| formula | space group | method | result |
|---|---|---|---|
| Li3GdB2O6 | P21/c | r²SCAN | 5d orbital population per Gd atom (occupied states) 1.2; barycentre of the filled part of the Gd 5d band referenced to the valence band edge E_v -2.88 eV; 4f orbital population per Gd atom (occupied states) 7.1; barycentre of the filled part of the Gd 4f band referenced to the valence band edge E_v -2.25 eV; 2p orbital population per B atom (occupied states) 1.0; barycentre of the filled part of the B 2p band referenced to the valence band edge E_v -4.11 eV |
| Ir3Co | Pm-3m | r²SCAN | 3d orbital population per Co atom (occupied states) 7.6; centre of gravity of the occupied Co 3d states with respect to the Fermi energy -2.88 eV; 5d orbital population per Ir atom (occupied states) 7.9; centre of gravity of the occupied Ir 5d states with respect to the Fermi energy -3.66 eV |
| AlMgYGe2 | P3m1 | r²SCAN | 4d orbital population per Y atom (occupied states) 2.0; centre of gravity of the occupied Y 4d states with respect to the Fermi energy -2.88 eV; 3p orbital population per Al atom (occupied states) 2.0; centre of gravity of the occupied Al 3p states with respect to the Fermi energy -4.47 eV; 4s orbital population per Ge atom (occupied states) 1.4; centre of gravity of the occupied Ge 4s states with respect to the Fermi energy -8.98 eV |
| AlGaZnTe4 | I-4 | r²SCAN+rVV10 | 3d orbital population per Zn atom (occupied states) 10; barycentre of the filled part of the Zn 3d band referenced to the valence band edge E_v -6.87 eV; 4s orbital population per Ga atom (occupied states) 1.1; barycentre of the filled part of the Ga 4s band referenced to the valence band edge E_v -6.98 eV; 4p orbital population per Ga atom (occupied states) 1.9; 3p orbital population per Al atom (occupied states) 1.8 |
| Mg3Y9C2 | P-3m1 | r²SCAN | 4d orbital population per Y atom (occupied states) 2.1; centre of gravity of the occupied Y 4d states with respect to the Fermi energy -1.27 eV; 2p orbital population per C atom (occupied states) 3.4; centre of gravity of the occupied C 2p states with respect to the Fermi energy -2.39 eV |
| Fe6TbGe6 | Cmcm | r²SCAN | 4p orbital population per Ge atom (occupied states) 2.9; centre of gravity of the occupied Ge 4p states with respect to the Fermi energy -4.07 eV |
| CuC10N4H4S4Cl2 | P-1 | r²SCAN+rVV10 | 3d orbital population per Cu atom (occupied states) 9.3; barycentre of the filled part of the Cu 3d band referenced to the valence band edge E_v -3.21 eV; 2p orbital population per C atom (occupied states) 2.3; barycentre of the filled part of the C 2p band referenced to the valence band edge E_v -6.24 eV; 2p orbital population per N atom (occupied states) 3.2; barycentre of the filled part of the N 2p band referenced to the valence band edge E_v -5.34 eV |
| C16H6Cl14Si2 | P-1 | r²SCAN+rVV10 | 3p orbital population per Si atom (occupied states) 1.9; 2p orbital population per C atom (occupied states) 3.0; 1s orbital population per H atom (occupied states) 0.7; barycentre of the filled part of the H 1s band referenced to the valence band edge E_v -5.41 eV; 3p orbital population per Cl atom (occupied states) 5.2; barycentre of the filled part of the Cl 3p band referenced to the valence band edge E_v -3.08 eV |
| hcp Kr | P63/mmc | r²SCAN+rVV10 | 4p orbital population per Kr atom (occupied states) 6.0; barycentre of the filled part of the Kr 4p band referenced to the valence band edge E_v -0.66 eV |
| Rb2(NH3)2C2 | C2/m | r²SCAN | 1s orbital population per H atom (occupied states) 0.5; barycentre of the filled part of the H 1s band referenced to the valence band edge E_v -6.99 eV |
| Sc3IrIn3Sn2 | P-62m | r²SCAN | 3d orbital population per Sc atom (occupied states) 1.8; centre of gravity of the occupied Sc 3d states with respect to the Fermi energy -2.07 eV; 5d orbital population per Ir atom (occupied states) 8.1; centre of gravity of the occupied Ir 5d states with respect to the Fermi energy -3.04 eV; 5s orbital population per In atom (occupied states) 1.1; centre of gravity of the occupied In 5s states with respect to the Fermi energy -6.70 eV |
| Tl3ScSb2S6 | C2/m | r²SCAN+rVV10 | 5p orbital population per Sb atom (occupied states) 2.2; 3p orbital population per S atom (occupied states) 4.7; barycentre of the filled part of the S 3p band referenced to the valence band edge E_v -2.79 eV |
| Ga2In3Ag6 | P-1 | r²SCAN | 4s orbital population per Ga atom (occupied states) 1.4; centre of gravity of the occupied Ga 4s states with respect to the Fermi energy -6.15 eV; 4p orbital population per Ga atom (occupied states) 2.3; centre of gravity of the occupied Ga 4p states with respect to the Fermi energy -3.28 eV |
| Ca2Ba | Fd-3m | r²SCAN | 5p orbital population per Ba atom (occupied states) 6.0; centre of gravity of the occupied Ba 5p states with respect to the Fermi energy -14.73 eV |
| MgZr4Ru5 | P4/mmm | r²SCAN | 4d orbital population per Zr atom (occupied states) 2.9; centre of gravity of the occupied Zr 4d states with respect to the Fermi energy -2.59 eV; 4d orbital population per Ru atom (occupied states) 7.5; centre of gravity of the occupied Ru 4d states with respect to the Fermi energy -2.20 eV |
| ScBaB12 | Fm-3m | r²SCAN | 5p orbital population per Ba atom (occupied states) 5.9; centre of gravity of the occupied Ba 5p states with respect to the Fermi energy -12.74 eV; 3d orbital population per Sc atom (occupied states) 1.5; centre of gravity of the occupied Sc 3d states with respect to the Fermi energy -2.51 eV; 2p orbital population per B atom (occupied states) 2.5; centre of gravity of the occupied B 2p states with respect to the Fermi energy -5.22 eV |